Within HSE06, a neutral Y-on-In antisite in YScInAl (P4mm) (32-atom cell, from the pure elements) (remark: doubtful: it includes the strain energy of another functional's geometry) is found to have a defect formation energy of 1.10 eV.
Within LDA, a neutral Ca-on-Ag antisite defect (CaAg) in intermetallic Ca2Ag (No. 62) (supercell of 24 atoms, under calcium-rich conditions) (remark: doubtful: it includes the strain energy of another functional's geometry) is found to have a defect formation energy of 0.75 eV.
Within PBEsol, a neutral Mn vacancy (site 2 of 3) in Mn3WO6 (R3) (40-atom cell, from the pure elements) is found to have a defect formation energy of 0.24 eV.
A neutral vacant H site (VH) (site 1 of 2) in Rb2SiH5F (No. 107) (relative to the pure elements, supercell of 36 atoms) was studied in SevenNet-l3i5 (machine-learned potential), where its defect formation energy equals 0.94 eV.
A neutral S-on-Ge antisite defect (SGe) (site 1 of 4) in ordered Sn0.2Ge0.8S0.4Te0.6 (No. 8) (relative to the pure elements, supercell of 30 atoms) was studied in r2SCAN, where its defect formation energy equals 1.08 eV.
A neutral vacant Te site (VTe) in In5Bi2Te (indium bismuth telluride) (No. 42) (relative to the pure elements, supercell of 32 atoms) was studied in MS0 (remark: doubtful: it includes the strain energy of another functional's geometry), where its defect formation energy equals 1.49 eV.
A neutral Ta vacancy (site 3 of 5) in Ta5VC3 (P3m1) (36-atom cell, from the pure elements) was studied in r2SCAN, where its defect formation energy equals 5.01 eV.
A neutral vacant Pt site (VPt) in intermetallic NbCo4Pt (No. 216) (relative to the pure elements, supercell of 24 atoms) was studied in vdW-DF2 (remark: doubtful: it includes the strain energy of another functional's geometry), where its defect formation energy equals 1.84 eV.
A neutral vacant Pt site (VPt) in intermetallic RhPt (No. 129) (supercell of 32 atoms, under rhodium-rich conditions) was studied in PBEsol, where its defect formation energy equals 1.40 eV.
A neutral H interstitial in HfZrO2Se2 (Pmm2) (24-atom cell, from the pure elements) was studied in PET-OMat-S (machine-learned potential), where its defect formation energy equals -0.07 eV.
Within rev-vdW-DF2, a neutral native Zn interstitial (Zn_i) in intermetallic Ti3Ir2Zn3 (No. 189) (relative to the pure elements, supercell of 24 atoms) (remark: doubtful: it includes the strain energy of another functional's geometry) is found to have a defect formation energy of -0.16 eV.
Within PBEsol, a neutral vacant In site (VIn) (site 1 of 3) in ordered In0.375Ga0.625As (No. 6) (relative to the pure elements, supercell of 32 atoms) (remark: doubtful) is found to have a defect formation energy of 2.86 eV.
Neutral C in an interstitial position (C_i) in intermetallic Mg3RhAg (No. 63) (relative to the pure elements, supercell of 30 atoms) was studied in SCAN+rVV10 (remark: doubtful: it includes the strain energy of another functional's geometry), where its defect formation energy equals 1.52 eV.
Within PET-OMAD-S (machine-learned potential), a neutral vacant Sr site (VSr) (5-fold site) in intermetallic Ba2Sr3In5Sn (No. 187) (relative to the pure elements, supercell of 33 atoms) is found to have a defect formation energy of 1.99 eV.
Within MACE-MPA-0 (machine-learned potential), a neutral vacant K site (VK) (next to 4 F and 2 H) in K3H2F (No. 139) (relative to the pure elements, supercell of 30 atoms) is found to have a defect formation energy of 1.17 eV.
Within PBEsol, a neutral H interstitial in Zr6RhSb2 (P31m) (27-atom cell, from the pure elements) is found to have a defect formation energy of -0.70 eV.